formula	space group	method	energy of formation [eV per atom]
ReFe2Si3	Cmmm	PET-OMat-S (machine-learned potential)	-0.1
Au₇Cu	I4/mmm, #139	PBEsol	0.0